Computed values

| Compound | Space group | Functional | Result |
|---|---|---|---|
| Na3Co2MnO6 | C2/m | r2SCAN+U shifted to the HSE06 gap | n(0) 2.08; high-frequency dielectric constant ε∞ 4.31; refractive index n (λ = 589 nm) 2.15; birefringence in the long-wavelength limit 0.255; optical birefringence at 589 nm 0.293; Abbe number 17 |
| BaCl2F8 | I-4 | r2SCAN shifted to the HSE06 gap | n(0) 1.70; high-frequency dielectric constant ε∞ 2.88; refractive index n (λ = 589 nm) 1.73; birefringence in the long-wavelength limit 0.212; optical birefringence at 589 nm 0.228; Abbe number 33 |
| CsKNpO4 | I4mm | r2SCAN shifted to the HSE06 gap | n(0) 1.89; high-frequency dielectric constant ε∞ 3.56; refractive index n (λ = 589 nm) 1.94; birefringence in the long-wavelength limit 0.007; optical birefringence at 589 nm 0.017; Abbe number 24 |
| Br6GeV2 | C2/m | r2SCAN+U+rVV10 shifted to the HSE06 gap | n(0) 2.14; high-frequency dielectric constant ε∞ 4.60; refractive index n (λ = 589 nm) 2.23; birefringence in the long-wavelength limit 0.091; optical birefringence at 589 nm 0.105; Abbe number 17 |
| Cl2CoF2Na2 | C2/m | r2SCAN+U shifted to the HSE06 gap | n(0) 1.59; high-frequency dielectric constant ε∞ 2.54; refractive index n (λ = 589 nm) 1.61; birefringence in the long-wavelength limit 0.072; optical birefringence at 589 nm 0.078; Abbe number 49 |
| GeRbScSe3 | P2_1/m | r2SCAN+rVV10 shifted to the HSE06 gap | n(0) 2.73; high-frequency dielectric constant ε∞ 7.46; refractive index n (λ = 589 nm) 3.41; birefringence in the long-wavelength limit 0.561; optical birefringence at 589 nm 1.773; energy at which direct absorption first reaches 1 per micrometre 1.67 eV |
| AgBiFr2I6 | Fm-3m | r2SCAN+rVV10 shifted to the HSE06 gap | n(0) 2.45; high-frequency dielectric constant ε∞ 6.01; refractive index n (λ = 589 nm) 2.93; energy at which direct absorption first reaches 1 per micrometre 2.38 eV; calculated onset energy in excess of the band gap Eg 0.99 eV; energy at which direct absorption first reaches 10 per micrometre 2.49 eV |
| CdCoF6Tl2 | R-3m | r2SCAN+U shifted to the HSE06 gap | n(0) 1.80; high-frequency dielectric constant ε∞ 3.23; refractive index n (λ = 589 nm) 1.83; Abbe number 33; energy at which direct absorption first reaches 1 per micrometre 4.97 eV; calculated onset energy in excess of the band gap Eg 1.00 eV |
| Au2S2Sb | C2/m | r2SCAN+rVV10 shifted to the HSE06 gap | n(0) 3.15; high-frequency dielectric constant ε∞ 9.95; refractive index n (λ = 589 nm) 3.70; birefringence in the long-wavelength limit 0.153; optical birefringence at 589 nm 0.216; energy at which direct absorption first reaches 1 per micrometre 1.63 eV |
| CaF5Pd | Immm | r2SCAN shifted to the HSE06 gap | n(0) 2.02; high-frequency dielectric constant ε∞ 4.07; refractive index n (λ = 589 nm) 2.46; birefringence in the long-wavelength limit 1.021; optical birefringence at 589 nm 1.882; energy at which direct absorption first reaches 1 per micrometre 2.45 eV |
| LaMn3O12Sc4 | Im-3 | r2SCAN+U shifted to the HSE06 gap | n(0) 2.14; high-frequency dielectric constant ε∞ 4.57; refractive index n (λ = 589 nm) 2.20; Abbe number 25; energy at which direct absorption first reaches 1 per micrometre 4.26 eV; calculated onset energy in excess of the band gap Eg 0.12 eV |
| NaO5PPu | C2/c | r2SCAN shifted to the HSE06 gap | n(0) 1.80; high-frequency dielectric constant ε∞ 3.22; refractive index n (λ = 589 nm) 1.86; birefringence in the long-wavelength limit 0.325; optical birefringence at 589 nm 0.426; Abbe number 14 |